Crystal & Symmetry & System & Theory & Remark & Result \\
\hline
orthorhombic Hf0.5Zr0.5O2 capacitor with TiN(111) electrodes and an excess of 5.6 oxygen atoms per nm² & - & Ti atom (bonded to 1 O at 2.00 Å and 6 N at 2.12 to 2.23 Å; bonded to the added O; 2.5 Å into the electrode from the electrode's outer plane that the polarization points away from) at interstitial O (2.6 Å into the electrode from the electrode's outer plane that the polarization points towards) in a stack & PBEsol ΔSCF on r2SCAN geometries & atoms' shifts narrowly missed their lab check; one small model of the interface; the oxide has a head-to-head domain wall & ΔBE (Ti 2p, same atom, with defect minus without) 0.37 eV; Ti 2p core-level shift in the initial-state approximation, with respect to the same atom in the absence of the defect 0.42 eV; Ti 2p ΔBE, final-state part (with defect minus without, same atom) -0.05 eV \\
monoclinic HfO2(010) slab contacted on both sides by TiN(001), with a surplus of 7.5 O atoms nm⁻² & - & Ti atom (bonded to 1 O at 1.95 Å and 5 N at 2.01 to 2.33 Å; 2.4 Å from the defect's centre; in the electrode's outer plane) at an O vacancy (2.1 Å into the monoclinic HfO2(010) from the electrode's outer plane) in a stack & r2SCAN ΔSCF & atoms' shifts narrowly missed their lab check; one small model of the interface; includes a wider rearrangement of the stack & ΔBE (Ti 2p, same atom, with defect minus without) -0.08 eV \\
tetragonal SrTiO3 & I4/mcm & Al on Ti's site, charge -1, atom: Ti with 6 O at 1.90 to 2.05 Å, 3.8 Å from the defect & PBEsol ΔSCF on r2SCAN geometries & such values missed their lab check, which had only other elements & Ti 2p core-electron binding energy shift (ΔCEBE) relative to the pristine lattice -0.05 eV \\
monoclinic HfO2 & P21/c & Ti on Hf's site next to interstitial H, charge +1, atom: Ti with 7 O at 1.86 to 2.33 Å and 1 H at 2.30 Å, part of the defect & HSE06 ΔSCF on r2SCAN geometries & such values missed their lab check, which had only other elements & Ti 2p binding energy minus that of titanium substituting for hafnium in charge state 0 0.23 eV \\
junction of amorphous HfO2 and amorphous SiO2 between TiN(001) slabs with its oxygen content raised by 1.7 atoms per square nanometer & - & Ti atom (bonded to 1 O at 2.02 Å and 5 N at 2.03 to 2.22 Å; bonded to the added O; in the electrode's outer plane against the amorphous HfO2) at interstitial O (2.0 Å into the amorphous HfO2 from the electrode's outer plane) in a stack & PBEsol ΔSCF on r2SCAN geometries & atoms' shifts narrowly missed their lab check; one small model of the interface; includes a wider rearrangement of the stack; atoms move off their sites & ΔBE (Ti 2p, same atom, with defect minus without) 0.44 eV; Ti 2p core-level shift in the initial-state approximation, with respect to the same atom in the absence of the defect 0.41 eV; Ti 2p ΔBE, final-state part (with defect minus without, same atom) 0.03 eV \\
monoclinic ZrO2(010) slab contacted on both sides by TiN(001), with a surplus of 5.5 O atoms nm⁻² & - & Ti atom (bonded to 1 O at 1.76 Å and 5 N at 2.04 to 2.31 Å; bonded to the added O; in the electrode's outer plane) at interstitial O (1.8 Å into the monoclinic ZrO2(010) from the electrode's outer plane) in a stack & PBEsol ΔSCF on r2SCAN geometries & atoms' shifts narrowly missed their lab check; one small model of the interface; includes a wider rearrangement of the stack & ΔBE (Ti 2p, same atom, with defect minus without) -0.15 eV; Ti 2p core-level shift in the initial-state approximation, with respect to the same atom in the absence of the defect -0.29 eV; Ti 2p ΔBE, final-state part (with defect minus without, same atom) 0.14 eV \\
rutile (TiO2) & - & H at an interstitial site (H_i), charge +1, atom: Ti with 6 O at 1.86 to 2.11 Å and 1 H at 2.37 Å, 2.4 Å from the defect & HSE06 ΔSCF on r2SCAN geometries & such values missed their lab check, which had only other elements & Ti 2p core-electron binding energy shift (ΔCEBE) relative to the pristine lattice -0.15 eV \\
TiN(001)/a-Al2O3/TiN(001) stack with 5.2 extra O atoms per nm² & - & Ti atom (bonded to 4 N at 2.02 to 2.15 Å and 2 O at 2.03 to 2.22 Å; 2.2 Å from the defect's centre; in the electrode's outer plane) at an N vacancy (in the electrode's outer plane) in a stack & r2SCAN ΔSCF & atoms' shifts narrowly missed their lab check; one small model of the interface; the stack has a lower, rebuilt form; includes a wider rearrangement of the stack; atoms move off their sites & ΔBE (Ti 2p, same atom, with defect minus without) -0.05 eV \\
monoclinic-phase HfO2(001) capacitor with Ti3AlC(001) electrodes & - & Ti atom (bonded to 2 C at 2.02 Å, 1 O at 2.05 Å and 2 Al at 2.83 to 2.91 Å; bonded to the added O; 2.2 Å into the electrode from the electrode's outer plane) at interstitial O (4.1 Å into the electrode from the electrode's outer plane) in a stack & r2SCAN ΔSCF & atoms' shifts narrowly missed their lab check; one small model of the interface; the stack's own moments are left out & ΔBE (Ti 2p, same atom, with defect minus without) 0.29 eV \\
TiN(001)/a-SiO2/TiN(001) stack with 1.7 extra O atoms per nm² & - & Ti atom (bonded to 5 N at 2.06 to 2.17 Å and 1 H at 2.09 Å; bonded to the added H; in the electrode's outer plane) at interstitial H (2.0 Å into the amorphous SiO2 from the electrode's outer plane) in a stack & PBEsol ΔSCF on r2SCAN geometries & atoms' shifts narrowly missed their lab check; one small model of the interface & ΔBE (Ti 2p, same atom, with defect minus without) 0.16 eV; Ti 2p core-level shift in the initial-state approximation, with respect to the same atom in the absence of the defect 0.18 eV; Ti 2p ΔBE, final-state part (with defect minus without, same atom) -0.02 eV \\